DFT results

CsZnInP2 (C2/m), (010) surface, 8.3 Å film; HISS+SOC; CBM depth below vacuum 2.71 eV
Y6In2C (Fm-3m), (111) surface, 22.4 Å film; optB88-vdW; WF 3.81 eV
WMoS3Se, sheet; GFN1-xTB (tight binding); theoretical largest gap near E_F 1.714 eV; theoretical HOMO-LUMO gap 1.714 eV
NaFe2BiO6 (R3); SOGGA (remark: doubtful: the moment doesn't fit the electron count, so bands are partly filled on this k-mesh); theoretical HOMO-LUMO gap 0.000 eV
TaMo2WSe8 (Pmm2, no. 25); GFN1-xTB (tight binding); bulk modulus B 51 GPa
Ti3Fe2Pd (P4/mmm); EAM (force field); stiffness matrix element C44 89.68 GPa; Voigt-Reuss-Hill Poisson ratio ν_VRH 0.370; longitudinal wave velocity of the polycrystalline aggregate 5.297 km/s; polycrystalline transverse sound velocity 2.403 km/s; θ_D from the mean sound velocity 327.6 K
RuNi4Al5 (P4/mmm, no. 123), (110) facet, 6.2 Å thick film; DFT-PBEsol; theoretical band gap 0.00 eV
Ta7NbC8 (P2/m, no. 10), C-site Si (site 4 of 4), 1 out of 16; DFT-HSE06; ΔE_sub 3.94 eV
V3CoNi2 (P4/mmm, no. 123); PET-OMat-S (machine-learned potential); lowest zone-centre optic mode frequency (negative when imaginary) 106.7 cm^-1
RuPt4Pd (P4/mmm), (110) surface, 5.8 Å film; optB88-vdW (remark: doubtful: it includes the strain energy of another functional's geometry); surface energy 2.24 J/m^2
Ag6Ni2RhAu3 (Cmmm, no. 65); MVS; density of electronic states g(E) within roughly 0.4 eV on either side of the Fermi level 0.887 states/eV per atom
SrPt3P (Pm, no. 6), neutral antisite Sr on the Pt sublattice (12-fold site), 30-site supercell; DFT-r2SCAN; density of electronic states g(E) within roughly 0.4 eV on either side of the Fermi level 0.412 states/eV per atom
NbMoSe4 (C2/m, no. 12), two-dimensional crystal, thickness of 3 layers; HSE06+D3(BJ); density of electronic states g(E) within roughly 0.2 eV on either side of the Fermi level 0.396 states/eV per atom
In3AlPSb3 (Pmm2, no. 25), neutral native P interstitial, 32-site supercell; DFT (LDA) (remark: doubtful); total spin magnetic moment of the cell 0.309 μ_B; highest spin magnetic moment among all atomic sites 0.139 μ_B
Sc2PdAu (P4/mmm, no. 123), (110) facet, 7.0 Å thick film; HISS; density of electronic states g(E) within roughly 0.2 eV on either side of the Fermi level 0.493 states/eV per atom
PuI3 (Cmcm), sheet, 1 layer; rVV10 (remark: doubtful); density of electronic states g(E) within roughly 0.2 eV on either side of the Fermi level 1.359 states/eV per atom; spin polarization around the Fermi energy 100 %
RuO3 (P6322, no. 182), (11-20) facet, 11.8 Å thick film; DFT-r2SCAN; average nearest-neighbour interatomic distance 1.820 Å; slab thickness between the outermost nuclei 12.14 Å; minimum interatomic distance 1.667 Å
Fe11Si5 (Pm-3m), Pt substituting for Fe (next to 3 Fe and 5 Si), 1 in 22; DFT-HSE06; highest spin magnetic moment among all atomic sites 3.127 μ_B
FePt4Zn (P4/mmm), (110) surface, 3.9 Å film; MACE-MPA-0 (machine-learned potential); surface energy 1.85 J/m^2
Cd2SSe (P-4m2), neutral Se vacancy, 32-atom cell; DFT-HSE06; theoretical largest gap near E_F 1.764 eV; theoretical HOMO-LUMO gap 1.764 eV
Ca2RuIr3Si4 (P-4m2), Ni substituting for Ru, 1 in 4; DFT-r2SCAN; density of electronic states g(E) within roughly 0.4 eV on either side of the Fermi level 0.442 states/eV per atom
Fe5Co3Pd2 (C2/m, no. 12); DFT-r2SCAN; theoretical band gap 0.00 eV
LaCo2B2 (I4/mmm, no. 139), neutral O at an interstitial site, 25-site supercell; DFT-r2SCAN; maximum host-atom displacement 0.299 Å
Ti2VSn2S10 (C2/m), sheet, 2 layers; HSE06+D3(BJ); theoretical band gap 0.81 eV
Ir3Sn4 (R-3m, no. 166), (10-11) facet, 10.7 Å thick film; DFT-PBEsol; theoretical band gap 0.00 eV
MgCd4Zn2Te7 (Imm2, no. 44), neutral native Te interstitial, 28-site supercell; DFT-HSE06; maximum host-atom displacement 1.458 Å
Sr2Au3Ga6 (P-62m, no. 189); MACE-MPA-0 (machine-learned potential); lowest zone-centre optic mode frequency (negative when imaginary) 43.62 cm^-1
InAl2P3 (C2/m, no. 12); DFT-r2SCAN; average nearest-neighbor distance around Al (CN = 4) 2.460 Å
Ga6Al2N5P3 (Cm, no. 8), neutral Cu at an interstitial site, relative to the pure elements, supercell of 32 atoms; DFT-HSE06 (remark: doubtful: it includes the strain energy of another functional's geometry); formation enthalpy 2.89 eV
Co2PtNi3 (Amm2, no. 38), (010) facet, 7.7 Å thick film; DFT-r2SCAN; surface energy 2.28 J/m^2
Cd3Hg3SeTe5 (Pmm2, no. 25), neutral antisite Se on the Hg sublattice (site 2 of 3), 24-site supercell; DFT-HSE06; theoretical largest gap near E_F 0.990 eV; theoretical HOMO-LUMO gap 0.990 eV
Fe7Co5Pd2 (P4/mmm, no. 123); DFT-PBEsol; bulk modulus B 208 GPa